1. interstitial H at the interfaces of Si3N4 on both polar surfaces of GaN, a-Si3N4 on N-face GaN(000-1), interface 2, 0.9 Å into the Si3N4, q = +1: bonded to 1 N, q = -1: bonded to 1 Si: TASK (remark: one site in one model; shallow levels aren't counted) stable charge with the Fermi level at the VBM of GaN 1 e, stable charge with the Fermi level at the CBM of GaN -1 e
2. two-atom system of uncharged Ar and Re in free space, lowest-energy state found, with respect to the isolated atoms: scalar-relativistic LDA (remark: not checked against measurements; lacks spin-orbit coupling, which matters here) interaction energy (1 Å apart) 138.1 eV, interaction energy (1.1 Å apart) 88.40 eV, interaction energy (1.2 Å apart) 57.54 eV, interaction energy (1.3 Å apart) 37.96 eV, interaction energy (1.4 Å apart) 24.92 eV, interaction energy (1.5 Å apart) 16.40 eV
3. gaseous In(OAc)3, name: tris(acetato)indium: ωB97M-V without VV10//ωB97X-D3(BJ) (remark: not checked against measurements) mean static electronic polarizability 17.7 Å³
4. amorphous InGaO_x (In/Ga = 1/5), O atom (bonded to 1 In and 2 Ga; 2.70 Å from the defect) at interstitial H (charge -1; as a hydroxyl; nearest metals Ga at 2.5 Å, In at 2.6 Å, Ga at 2.7 Å, Ga at 3.0 Å and Ga at 3.1 Å): r2SCAN meta-GGA (remark: such values missed their lab check; a learned potential made the glass; metals trap two of the electrons, and in HSE06 such forms are almost never as stable as charge +1) quadrupole coupling C_Q of ¹⁷O 4.63 MHz, field-gradient asymmetry η 0.68
5. nickel monoaluminide in Pm-3m, cubic, under hydrostatic tension: r2SCAN meta-GGA (remark: not checked against measurements; in r2SCAN an instability sets in before the peak) ideal hydrostatic tensile strength (first peak of the true stress) 29.4 GPa, engineering mean linear strain at the peak stress 16 %, ratio of the ideal strength to the triaxial modulus 3B 0.055
6. tetragonal MoSi2(112) slab with one atom of its terminating Si plane replaced by Nb: rev-vdW-DF2 (remark: this method missed its lab check on pure metals) substitution energy (Nb taken from solid Nb, Si returned to solid Si) 1.19 eV, segregation energy (from the like site 4.4 Å deep, negative if this site is favored) -0.36 eV
7. unsupported 6-cation-layer (010) slab cleaved from ferroelectric o-Hf0.5Zr0.5O2 (Pca21), polar along c, Hf and Zr ordered in alternate layers, after adsorption of 1 H2O on each face of the 27 Å² cell: r²SCAN+rVV10 (remark: not checked against measurements) polar displacement in the film's middle as a share of the bulk's (along the bulk's direction) 109 %, polar displacement of the cations relative to the anions in the film's middle (in-plane magnitude) 0.316 Å, polar displacement of the cations relative to the anions in the film's middle (out-of-plane magnitude) 0.000 Å
8. bare GaAs(110), etch step HBr(g) → Br (on 1 Ga) + H (on 1 As) (HBr splitting its H-Br bond, starting over Ga and As), 1.35 nm² cell: r²SCAN+rVV10 (remark: its k-points omit Γ, so the gap may be too wide) highest occupied level of the slab (before the step, relative to vacuum) -5.55 eV, lowest unoccupied level of the slab (before the step, relative to vacuum) -3.86 eV
9. dissociation of adsorbed CH3CHC into adsorbed CH2CHC and H on the N/Ti-terminated TiN(100) surface: RPBE//rev-vdW-DF2 (remark: not checked against measurements) reaction energy (each species adsorbed separately) 1.09 eV
10. the reaction RhCl(CO)2* → RhCl(CO)* + CO* on Rh(111) precovered with 4.0 NH per nm², 1.01 nm² cell: rev-vdW-DF2 (remark: the barrier may be too high, as the path starts above the reactants' lowest state; the layer rearranges into a higher form than its reference, and a lower one may exist; the saddle is mainly another motion than the bond's breaking) Rh-C distance in the transition state (breaking bond) 2.12 Å, magnitude of the transition state's imaginary frequency (rigid slab) 21 cm-1, net Bader charge on the adsorbate in the transition state -0.74 e, zero-point correction to the forward barrier -0.03 eV
11. zinc-blende aluminium phosphide, Co-on-Al substitution (Co_Al): r²SCAN with HSE06 band edges (remark: this method missed its lab check) highest stable charge 1 e, lowest stable charge -1 e
12. clean W(110), reaction MoCp2H2 → MoH(C5H5)2* + H* (MoCp2H2 = bis(cyclopentadienyl)dihydridomolybdenum), 1.13 nm² supercell: RPBE//r²SCAN+rVV10 (remark: not checked against measurements) reaction energy (from the separated reactants to the adsorbed products) -2.85 eV